Calculated properties

We ran RPBE on rescaled rev-vdW-DF2 geometries on interstitial C in the Ru(10-10) subsurface (C: 1.4 at./nm², strongest-binding site 2.15–4.3 Å deep) (remark: the same calculation in rev-vdW-DF2 missed its lab check on pure metals) and found that its absorption energy (C referenced to gas-phase CH4 − 2 H2, negative = exothermic) is 3.01 eV and its energy referenced to carbon adsorbed on the surface is 1.23 eV. When the reaction RuCpEt(CO)2 → Ru(C5H5)Et(CO)* + CO (RuCpEt(CO)2 = dicarbonyl(cyclopentadienyl)(ethyl)ruthenium) on Si(100)-(2×1), with one H on each dimer atom (1.18 nm² cell) is calculated with HSE06-D3(BJ)//r2SCAN+rVV10 (remark: not checked against measurements), the reaction energy with the products still adsorbed, referenced to the separated reactants is -0.02 eV, the net reaction energy with reactants and products at infinite separation is 0.16 eV and the desorption energy E_des of the gas-phase product is 0.18 eV.